First-principles data

SnIn$_{3}$Cu$_{2}$Au$_{2}$ in P3m1, #156 / revPBE+D3(BJ) (remark: doubtful: it includes the strain energy of another functional's geometry) / alloy formation enthalpy from the P$\bar{3}$m1 parent compounds AuCuSn$_{2}$ and AuCuIn$_{2}$: -5.585 meV per atom